Simulation summary

When the magnesium copper aluminum sulfide Mg2CuAlS4 in I-42m is calculated with PET-OMat-S (machine-learned potential), the E_form is -1.11 eV/atom.
When C20H19NO4 in P-1 is calculated with HSE06+D3(BJ), the calculated bandgap energy is 2.65 eV.
We ran HSE06+D3(BJ) on C22H12N2O2S in P-1 (P = 0.5 GPa) (remark: doubtful) and found that its electron effective mass is 4.63 m_e.
We ran PBEsol on the copper germanide Cu2Ge3 in P6_3/mmc and found that its lowest Γ-point phonon frequency excluding acoustic modes (imaginary reported as negative) is 49.13 cm-1.
When Nb5Se4 in I4/m is calculated with SevenNet-l3i5 (machine-learned potential), the bulk modulus K is 92 GPa.
We ran PBEsol on the Ca-Au-Ga-Sn compound Ca2Au2GaSn3 in Cm (P = 0.5 GPa) and found that its mean atomic volume is 22.6 Å³ per atom.
We ran r2SCAN on HoBi2O4I in P4/mmm and found that its maximum local spin moment is 3.890 μ_B.
We ran HSE06 on Ba2MgN6Si6O6 in R-3 and found that its calculated direct band gap is 5.822 eV.
When the niobium sulfide NbS2 in I4_1/a is calculated with HSE06, the mean atomic volume is 20.3 Å³ per atom.
We ran HSE06 on Ga4B3N7 in R3 and found that its mean atomic volume is 8.7 Å³ per atom.
When the hafnium tin sulfide HfSn2S6 in P-31m is calculated with LDA (remark: doubtful: it includes the strain energy of another functional's geometry), the E_form is -0.83 eV/atom.
When inverse Heusler Fe2CoGe is calculated with PET-OMat-S (machine-learned potential), the mean atomic volume is 11.7 Å³ per atom.
When MgZnBiSbN4 in Pc (+2% (001) biaxial strain, out-of-plane dimension fixed) is calculated with DSH, the calculated direct band gap is 2.358 eV and the median optical excitation energy is 5.399 eV.
When Ga2AlPAs2 in P3m1 is calculated with GFN1-xTB (tight binding), the lowest Γ-point phonon frequency excluding acoustic modes (imaginary reported as negative) is 34.70 cm-1.
We ran HSE12s on YLa2O4Cl in P4/mmm (remark: doubtful) and found that its orientationally averaged effective hole mass (harmonic average) is 1.776 m_e.
When V2TiSi2C5 in P3m1 (under biaxial strain of +1% in the (0001) plane) is calculated with PBEsol+DMFT, the calculated bandgap energy is 0.00 eV.
When C5FeO5 in C2/c (P = 0.5 GPa) is calculated with HSE06+D3, the calculated bandgap energy is 4.85 eV.
We ran PBEsol on the scandium copper oxide ScCu2O4 in I4_1/a (in the GdCu2O4 lattice) and found that its c13 is 53.18 GPa, its c33 is 181.0 GPa, its c44 is 34.26 GPa, its maximum local spin moment is 0.218 μ_B, its Poisson's ratio (Voigt–Reuss–Hill average) is 0.381 and its longitudinal sound speed in the polycrystalline material is 5.098 km/s.
We ran r2SCAN on Cu4Pb2SeSTe4 in Cm and found that its DOS near EF (about ±0.4 eV) is 0.540 states/eV per atom.
When GeNH6F in R3m is calculated with r2SCAN+D3(BJ), the calculated bandgap energy is 5.34 eV.
When Fe6Pd5Ni in Immm is calculated with PET-OMat-S (machine-learned potential), the mean atomic volume is 13.4 Å³ per atom.
We ran PBEsol on the W-Mo compound W5Mo in C2/m (under biaxial strain of +3.6% in the (100) plane) and found that its mean atomic volume is 16.4 Å³ per atom.
We ran r2SCAN on ordered CaSi0.25Ge0.75 in Cm (in the Sr4SiGe3 lattice) and found that its Debye temperature (elastic) is 304.3 K.
We ran HSE06 on KMnVF6 in P312 (-1% biaxial strain in the (0001) plane) and found that its lattice constant a is 5.442 Å, its lattice constant c is 5.699 Å, its ρ_calc is 2.942 g/cm3, its mean nearest-neighbour (NN) spacing is 2.049 Å, its shortest bond length from F to its first coordination sphere is 1.948 Å and its longest F bond length in the first coordination shell is 2.126 Å.
We ran HSE06 on infinite-layer LaNiO2 and found that its calculated bandgap energy is 0.00 eV.
We ran PBEsol on Mg2LaSbO6 in R3 (remark: without LO-TO splitting) and found that its highest Γ-point phonon frequency is 653 cm-1.
When Zr2Nb4FeAs2 in Amm2 is calculated with PBEsol, the mean atomic volume is 17.0 Å³ per atom.
We ran rSCAN on RbMgP in P4/nmm and found that its calculated direct band gap is 2.112 eV.
When Sr3PbSn2O9 in P-3m1 (at 4 GPa) is calculated with HSE06, the calculated direct band gap is 2.584 eV.
We ran AM05 on the potassium tungsten oxide K4WO5 in I4 and found that its calculated bandgap energy is 3.38 eV.
When the plutonium ruthenium silicide PuRu2Si2 in Fmmm is calculated with PBEsol+SOC (remark: not the ground state), the DOS near EF (about ±0.4 eV) is 1.464 states/eV per atom, the maximum local spin moment is 4.373 μ_B and the maximum absolute site-resolved orbital moment m_orb is 2.680 μ_B.
When HgSnSeTe in R3m is calculated with r2SCAN+rVV10, the ρ_calc is 8.105 g/cm3, the mean nearest-neighbour (NN) spacing is 2.966 Å, the lattice constant a is 4.252 Å, the lattice constant c is 20.64 Å and the shortest distance between mercury and a neighbouring atom is 2.942 Å.